Calculated properties

Crystal & Symmetry & System & Theory & Remark & Result & experimental value \\
\hline
GeSi₂O₆ & No. 21 & - & DFT-PBEsol & - & mean electron effective mass 0.54 electron masses & - \\
GeSi₂ & No. 44 & at 1 GPa & DFT (LDA) & - & lowest optical phonon at the zone centre (negative if imaginary) 102.9 cm⁻¹ & - \\
LiMoSe₂ & No. 166 & - & DFT-PBEsol & doubtful: it relaxed to a cell whose proportions differ from the given one's by over 8% & calculated band gap 0.0 eV & - \\
Zn2SnSiO6 & R3 & +3.38% shear strain between [0001] and [1-100] & PBE0@PBE & - & calculated band gap 4.3 eV & - \\
kyanite (Al₂SiO₅) & No. 2 & - & PET-MAD-S 1.6+D3(BJ) (machine-learned potential) & - & bulk modulus 184 GPa & bulk modulus 193 GPa (kyanite, isothermal, K' fixed at 4) \\
magnesium selenate & No. 63 & +1.5% biaxial strain in the (001) plane & HSE06@PBE & - & calculated smallest direct gap 4.920 eV & - \\
RuCoGeSi & No. 31 & - & SevenNet-0 (machine-learned potential) & - & volume 13 Å³ per atom & - \\
K2TaSbO6 & P4/mmm & - & DFT (LDA) & doubtful & hole mass (harmonic mean over directions) 1.188 m_e & - \\
ordered Sr₀.₅Ca₀.₅RuO₃ & No. 121 & - & WC & doubtful: it includes the strain energy of another functional's geometry & formation energy -1.9 eV per atom & - \\
NaAlSi & P4/nmm & - & DFT-r2SCAN & - & density of states within about 0.2 eV of the Fermi level 0.097 states/eV per atom & - \\
LuYO₂F₂ & No. 160 & on the lattice of SmYO2F2 & DFT-HSE06 & - & calculated band gap 6.7 eV & - \\
VNiP & No. 216 & - & DFT-PBEsol & - & elastic Debye temperature 363.8 K & - \\